{"formula": "3-atom In cluster on hydroxylated monoclinic HfO2(-111), with 2.3 terminal OH and 2.3 bridging OH per nm²", "case": "lowest flat-lying form", "xc": "r2SCAN+rVV10", "shortest In-In distance within the cluster [Å]": 3.07, "shortest distance to a surface O atom [Å]": 2.38, "net Bader charge on the cluster [e]": 0.58, "net Hirshfeld spin moment on the cluster [μB]": 0.6, "adhesion energy against the free cluster frozen in this shape (positive if bound) [eV]": 2.68}
{"formula": "cluster of 5 In atoms on Mo(110) precovered with 0.5 ML of O at threefold sites in a (2×1) pattern", "case": "lowest heaped or upright form", "xc": "r2SCAN+rVV10", "shortest In-In distance within the cluster [Å]": 3.11, "shortest distance to a surface O atom [Å]": 2.45, "net Bader charge on the cluster [e]": 1.50, "net Hirshfeld spin moment on the cluster [μB]": 0.0, "adhesion energy against the free cluster frozen in this shape (positive if bound) [eV]": 7.75}
{"formula": "In_2 cluster on the bare WC(0001) surface with W as the outermost layer", "case": "lowest flat-lying form", "xc": "r2SCAN+rVV10", "shortest In-In distance within the cluster [Å]": 3.03, "shortest distance to a surface W atom [Å]": 2.84, "net Bader charge on the cluster [e]": 0.18, "net Hirshfeld spin moment on the cluster [μB]": 0.4, "adhesion energy against the free cluster frozen in this shape (positive if bound) [eV]": 4.99}